First-principles data

Within r2SCAN ΔSCF on HSE06 geometries, an O atom (bonded to 3 Al at 1.85 to 1.89 Å; 2.8 Å from the defect's centre; 3.5 Å into the amorphous Al2O3 from the interface at the N face (000-1) of GaN) at interstitial H (charge +1; 5.3 Å into the amorphous Al2O3 from the interface at the N face (000-1) of GaN) in a stack of Al2O3 on GaN(0001) (remark: atoms' shifts narrowly missed their lab check; one small model of the interface; the glass has partly ordered; includes a wider rearrangement of the stack) is found to have a core-level O 1s binding-energy shift (relative to the same atom without the defect) of 0.37 eV.
Within HSE06 ΔSCF on r2SCAN+rVV10 geometries, an O atom (in C3H7AlO; bonded to C and Al) of the adsorbed product of the step O-H* + O-AlMe(OiPr)* → (O)2Al(OiPr)* + CH4 (earlier: AlMe2(OiPr) monomer binds at O-H and loses Me as CH4) on amorphous Ta₂O₅ with 4.7 OH groups/nm² (surface coverage 0.79 nm⁻²) (remark: not checked against measurements; one small patch, and a learned potential made the glass; the surface is metastable, as it has a lower form; the product may have lower forms) is found to have a core-level O 1s binding-energy shift (relative to O bonded to C and Al in gaseous AlMe2(OiPr)) of -0.64 eV.
Within HSE06 ΔSCF on r2SCAN geometries, an O atom (neighbours Zn at 1.97 Å (which has 4 O), In at 2.09 Å (6 O), In at 2.22 Å (4 O), In at 2.33 Å (6 O); 3.73 Å from the defect) at an O vacancy holding one H (charge -1; as H on metal; the missing O was bonded to 3 In and 1 Ga; nearest metals In at 2.0 Å, Ga at 2.1 Å, In at 2.2 Å, In at 2.2 Å and Zn at 3.3 Å) in a-In–Ga–Zn–O with cation ratio In:Ga:Zn = 3:1:2 (remark: not checked against measurements; a learned potential made the glass; it may ionize in a larger cell; metals trap two of the electrons, and in HSE06 such forms are almost never as stable as charge +1; without the cell's charged background, about 0.2 eV higher per unit of positive charge) is found to have a core-level O 1s binding-energy shift (relative to its element's mean in the defect-free film) of -0.62 eV.
Within PBEsol ΔSCF on HSE06 geometries, an O atom (bonded to 2 Si at 1.62 to 1.63 Å with an angle of 146°; 4.3 Å from the defect's centre; 3.6 Å into the amorphous SiO2 from the interface) at an O vacancy (charge +2; 6.2 Å into the amorphous SiO2 from the interface) in a stack of monoclinic-phase (001) HfO₂ on top of a-SiO₂ (remark: atoms' shifts narrowly missed their lab check; one small model of the interface; includes a wider rearrangement of the stack; atoms move off their sites; not converged with the cell's size) is found to have a core-level O 1s binding-energy shift (relative to the same atom without the defect) of 0.67 eV and an initial-state part of the O 1s shift (relative to the same atom without the defect) of 0.49 eV.
Within r2SCAN ΔSCF, the La-Ta pair (LaZr–TaZr) in baddeleyite (zirconium oxide) (charge 0, atom: O with 1 Ta at 1.94 Å, 1 Zr at 2.12 Å and 1 La at 2.45 Å, 1.9 Å from the defect) (remark: such values missed their lab check) is found to have a core-level O 1s binding-energy shift (relative to the same site in the perfect crystal) of 0.10 eV, a core-level O 1s binding-energy shift (relative to the mean over O's sites in the perfect crystal) of -0.13 eV, an initial-state part of the O 1s shift (relative to the same site in the perfect crystal) of 0.21 eV and a final-state (screening) part of the O 1s shift (relative to the same site in the perfect crystal) of -0.11 eV.
Within LAK ΔSCF on r2SCAN geometries, an O atom (neighbours Ga at 1.80 Å (which has 5 O), Zn at 2.00 Å (5 O), In at 2.12 Å (5 O); 3.04 Å from the defect) at an O vacancy (charge +2; the missing O was bonded to 2 Ga and 1 Zn; nearest metals Ga at 1.9 Å, Zn at 2.1 Å, Ga at 2.6 Å, Ga at 3.2 Å and Zn at 3.3 Å) in a-In–Ga–Zn–O with cation ratio In:Ga:Zn = 1:3:2 (remark: not checked against measurements; a learned potential made the glass; without the cell's charged background, about 0.2 eV higher per unit of positive charge) is found to have a core-level O 1s binding-energy shift (relative to its element's mean in the defect-free film) of -0.17 eV.
Within PBEsol ΔSCF on HSE06 geometries, an O atom (bonded to 1 Al at 1.77 Å and 2 In at 2.07 to 2.15 Å; 2.5 Å from the defect's centre; 2.0 Å into the amorphous In3GaZn2O8 from the interface) at an O vacancy with added S (charge +4; 1.3 Å into the amorphous In3GaZn2O8 from the interface) in a stack of amorphous Al₂O₃/amorphous In₃GaZn₂O₈ heterostructure (remark: atoms' shifts narrowly missed their lab check; one small model of the interface; includes a wider rearrangement of the stack; atoms move off their sites; the passivant doesn't stay bonded at the defect) is found to have a core-level O 1s binding-energy shift (relative to the mean line inside the amorphous In3GaZn2O8 without the defect) of 1.06 eV, an initial-state part of the O 1s shift (relative to the mean line inside the amorphous In3GaZn2O8 without the defect) of 0.85 eV and a final-state (screening) part of the O 1s shift (relative to the mean line inside the amorphous In3GaZn2O8 without the defect) of 0.21 eV.
Within r2SCAN ΔSCF on HSE06 geometries, an O atom (bonded to 2 Si at 1.59 to 1.67 Å with an angle of 139°; 3.5 Å from the defect's centre; 0.8 Å into the amorphous SiO2 from the Si/SiO2 interface at the channel's lower face) at a Si dangling bond (backed by three Si) (charge -1; 0.4 Å into the Si from the Si/SiO2 interface at the channel's lower face) in a stack of ZrO₂/SiO₂ on a (001)-oriented silicon substrate (remark: atoms' shifts narrowly missed their lab check; one small model of the interface) is found to have a core-level O 1s binding-energy shift (relative to the mean line inside the amorphous SiO2 on the channel's upper face without the defect) of -1.20 eV.